With r2SCAN, we obtain for rhombohedral BiAlO3 (R3m, No. 160) a maximum electromechanical coupling coefficient k_t² of 36.1 %, a maximum longitudinal piezoelectric strain coefficient of 89.8 pC/N, a maximum longitudinal piezoelectric stress coefficient of 5.19 C m⁻², a maximum longitudinal piezoelectric voltage coefficient of 112.1 mV m/N, a hydrostatic piezoelectric strain constant of 18.5 pC/N and a largest shear component of the piezoelectric tensor dij of 185.4 pC/N.
Calculations on tetragonal NaLaTa2O7 (I-4m2, No. 119) with r2SCAN yield a maximum electromechanical coupling coefficient k_t² of 0.1 %, a maximum longitudinal piezoelectric strain coefficient of 2.4 pC/N, a maximum longitudinal piezoelectric stress coefficient of 0.16 C m⁻², a maximum e31,f of 0.17 C m⁻², a maximum longitudinal piezoelectric voltage coefficient of 9.0 mV m/N and a (e31,f²/ε)_max of 0.4 GPa.
Calculations on orthorhombic ordered Na0.5Li0.5Br (Pmc21, No. 26) with r2SCAN yield a maximum electromechanical coupling coefficient k_t² of 14.4 %, a maximum longitudinal piezoelectric strain coefficient of 61.9 pC/N, a maximum longitudinal piezoelectric stress coefficient of 0.38 C m⁻², a maximum longitudinal piezoelectric voltage coefficient of 849.8 mV m/N, a hydrostatic piezoelectric strain constant of 2.6 pC/N and a largest shear component of the piezoelectric tensor dij of 81.7 pC/N.
With r2SCAN+rVV10, we obtain for monoclinic Li2AlTeI3 (Cm, No. 8) a maximum electromechanical coupling coefficient k_t² of 1.9 %, a maximum longitudinal piezoelectric strain coefficient of 7.6 pC/N, a maximum longitudinal piezoelectric stress coefficient of 0.15 C m⁻², a maximum longitudinal piezoelectric voltage coefficient of 159.8 mV m/N, a hydrostatic piezoelectric strain constant of 4.1 pC/N and a largest shear component of the piezoelectric tensor dij of 10.7 pC/N.
Calculations on Li4Al3Si3O12Cl (P-43n) with r2SCAN yield a maximum electromechanical coupling coefficient k_t² of 1.0 %, a maximum longitudinal piezoelectric strain coefficient of 2.6 pC/N, a maximum longitudinal piezoelectric stress coefficient of 0.24 C m⁻², a maximum e31,f of 0.21 C m⁻², a maximum longitudinal piezoelectric voltage coefficient of 56.0 mV m/N and a (e31,f²/ε)_max of 0.9 GPa.
With r2SCAN+rVV10, we obtain for tetragonal ZnCN2 (I-42d, No. 122) a maximum electromechanical coupling coefficient k_t² of 0.7 %, a maximum longitudinal piezoelectric strain coefficient of 5.2 pC/N, a maximum longitudinal piezoelectric stress coefficient of 0.26 C m⁻², a maximum e31,f of 0.40 C m⁻², a maximum longitudinal piezoelectric voltage coefficient of 84.1 mV m/N and a (e31,f²/ε)_max of 2.1 GPa.
With r2SCAN+rVV10, we obtain for tetragonal Cs2NaNbS4 (I-42m, No. 121) a maximum electromechanical coupling coefficient k_t² of 10.9 %, a maximum longitudinal piezoelectric stress coefficient of 0.43 C m⁻² and a hydrostatic piezoelectric strain constant of 0.0 pC/N.
Calculations on HBO2 (Cc) with r2SCAN yield a maximum electromechanical coupling coefficient k_t² of 21.2 %, a maximum longitudinal piezoelectric strain coefficient of 12.3 pC/N, a maximum longitudinal piezoelectric stress coefficient of 1.92 C m⁻², a maximum longitudinal piezoelectric voltage coefficient of 177.0 mV m/N, a hydrostatic piezoelectric strain constant of 11.6 pC/N and a largest shear component of the piezoelectric tensor dij of 18.9 pC/N.
With r2SCAN, we obtain for orthorhombic ZrSnO4 (Pnc2, No. 30) a maximum electromechanical coupling coefficient k_t² of 2.8 %, a maximum longitudinal piezoelectric strain coefficient of 11.2 pC/N, a maximum longitudinal piezoelectric stress coefficient of 0.95 C m⁻², a maximum e31,f of 1.27 C m⁻², a maximum longitudinal piezoelectric voltage coefficient of 68.3 mV m/N and a (e31,f²/ε)_max of 9.7 GPa.
With r2SCAN, we obtain for Sr2SiSeS3 (P21) a maximum electromechanical coupling coefficient k_t² of 10.7 %, a maximum longitudinal piezoelectric strain coefficient of 18.4 pC/N, a maximum longitudinal piezoelectric stress coefficient of 0.83 C m⁻², a maximum e31,f of 0.28 C m⁻², a maximum longitudinal piezoelectric voltage coefficient of 143.1 mV m/N and a (e31,f²/ε)_max of 0.8 GPa.
Calculations on triclinic NaTbW2O8 (P1, No. 1) with r2SCAN yield a maximum electromechanical coupling coefficient k_t² of 1.3 %, a maximum longitudinal piezoelectric strain coefficient of 2.6 pC/N, a maximum longitudinal piezoelectric stress coefficient of 0.42 C m⁻², a maximum e31,f of 0.65 C m⁻², a maximum longitudinal piezoelectric voltage coefficient of 21.9 mV m/N and a (e31,f²/ε)_max of 3.5 GPa.
With r2SCAN, we obtain for cubic NaBaAlH6 (F-43m, No. 216) a maximum electromechanical coupling coefficient k_t² of 2.6 %, a maximum longitudinal piezoelectric strain coefficient of 11.3 pC/N, a maximum longitudinal piezoelectric stress coefficient of 0.43 C m⁻², a maximum e31,f of 0.43 C m⁻², a maximum longitudinal piezoelectric voltage coefficient of 88.8 mV m/N and a (e31,f²/ε)_max of 1.5 GPa.
With r2SCAN, we obtain for SrO (P-6m2) a maximum electromechanical coupling coefficient k_t² of 0.0 %, a maximum longitudinal piezoelectric strain coefficient of 0.2 pC/N, a maximum longitudinal piezoelectric stress coefficient of 0.02 C m⁻², a maximum longitudinal piezoelectric voltage coefficient of 1.6 mV m/N, a hydrostatic piezoelectric strain constant of 0.0 pC/N and a largest shear component of the piezoelectric tensor dij of 0.3 pC/N.
Calculations on demartinite (K2SiF6) with r2SCAN yield a maximum electromechanical coupling coefficient k_t² of 0.1 %, a maximum longitudinal piezoelectric strain coefficient of 0.7 pC/N, a maximum longitudinal piezoelectric stress coefficient of 0.04 C m⁻², a maximum e31,f of 0.08 C m⁻², a maximum longitudinal piezoelectric voltage coefficient of 12.6 mV m/N and a (e31,f²/ε)_max of 0.1 GPa.
Calculations on triclinic Rb2W4O13 (P1, No. 1) with r2SCAN yield a maximum electromechanical coupling coefficient k_t² of 0.9 %, a maximum longitudinal piezoelectric strain coefficient of 5.4 pC/N, a maximum longitudinal piezoelectric stress coefficient of 0.63 C m⁻², a maximum e31,f of 0.64 C m⁻², a maximum longitudinal piezoelectric voltage coefficient of 18.9 mV m/N and a (e31,f²/ε)_max of 1.2 GPa.
With r2SCAN, we obtain for InB5O8(OH)2 (C2) a maximum electromechanical coupling coefficient k_t² of 3.6 %, a maximum longitudinal piezoelectric strain coefficient of 2.8 pC/N, a maximum longitudinal piezoelectric stress coefficient of 1.20 C m⁻², a maximum e31,f of 0.39 C m⁻², a maximum longitudinal piezoelectric voltage coefficient of 28.8 mV m/N and a (e31,f²/ε)_max of 2.4 GPa.
Calculations on rhombohedral KIO3 with r2SCAN yield a maximum electromechanical coupling coefficient k_t² of 52.9 %, a maximum longitudinal piezoelectric strain coefficient of 63.3 pC/N, a maximum longitudinal piezoelectric stress coefficient of 1.51 C m⁻², a maximum longitudinal piezoelectric voltage coefficient of 418.9 mV m/N, a hydrostatic piezoelectric strain constant of 47.8 pC/N and a largest shear component of the piezoelectric tensor dij of 59.7 pC/N.
Calculations on rhombohedral PbZrO3 (R3c, No. 161) with r2SCAN yield a maximum electromechanical coupling coefficient k_t² of 38.4 %, a maximum longitudinal piezoelectric strain coefficient of 56.5 pC/N, a maximum longitudinal piezoelectric stress coefficient of 6.10 C m⁻², a maximum e31,f of 3.06 C m⁻², a maximum longitudinal piezoelectric voltage coefficient of 69.3 mV m/N and a (e31,f²/ε)_max of 19.9 GPa.
With r2SCAN+rVV10, we obtain for monoclinic KI2O5F (Pc, No. 7) a maximum electromechanical coupling coefficient k_t² of 24.9 %, a maximum longitudinal piezoelectric strain coefficient of 43.7 pC/N, a maximum longitudinal piezoelectric stress coefficient of 1.67 C m⁻², a maximum e31,f of 0.67 C m⁻², a maximum longitudinal piezoelectric voltage coefficient of 244.0 mV m/N and a (e31,f²/ε)_max of 3.3 GPa.
With r2SCAN, we obtain for Na2ZnGeS4 (Pc) a maximum electromechanical coupling coefficient k_t² of 9.9 %, a maximum longitudinal piezoelectric stress coefficient of 0.61 C m⁻², a maximum e31,f of 0.87 C m⁻², a (e31,f²/ε)_max of 9.7 GPa and a max. thickness-shear k² of 19.9 %.
Calculations on rhombohedral Cs4MgGe3Cl12 (R3m, No. 160) with r2SCAN+rVV10 yield a maximum electromechanical coupling coefficient k_t² of 20.9 %, a maximum longitudinal piezoelectric strain coefficient of 40.3 pC/N, a maximum longitudinal piezoelectric stress coefficient of 1.62 C m⁻², a maximum e31,f of 0.56 C m⁻², a maximum longitudinal piezoelectric voltage coefficient of 133.0 mV m/N and a (e31,f²/ε)_max of 1.1 GPa.
With r2SCAN, we obtain for monoclinic Ga2S3 a maximum electromechanical coupling coefficient k_t² of 0.5 %, a maximum longitudinal piezoelectric strain coefficient of 3.2 pC/N, a maximum longitudinal piezoelectric stress coefficient of 0.17 C m⁻², a maximum e31,f of 0.24 C m⁻², a maximum longitudinal piezoelectric voltage coefficient of 43.2 mV m/N and a (e31,f²/ε)_max of 0.5 GPa.
With r2SCAN, we obtain for Li2SeO4·H2O (P1) a maximum electromechanical coupling coefficient k_t² of 9.5 %, a maximum longitudinal piezoelectric stress coefficient of 0.47 C m⁻², a maximum e31,f of 0.43 C m⁻², a (e31,f²/ε)_max of 4.0 GPa, a hydrostatic piezoelectric strain constant of 5.6 pC/N and a max. thickness-shear k² of 12.4 %.
Calculations on BaZn2Cl6 (P2) with r2SCAN+rVV10 yield a maximum electromechanical coupling coefficient k_t² of 0.7 %, a maximum longitudinal piezoelectric strain coefficient of 4.7 pC/N, a maximum longitudinal piezoelectric stress coefficient of 0.12 C m⁻², a maximum longitudinal piezoelectric voltage coefficient of 89.6 mV m/N, a hydrostatic piezoelectric strain constant of 0.5 pC/N and a largest shear component of the piezoelectric tensor dij of 9.5 pC/N.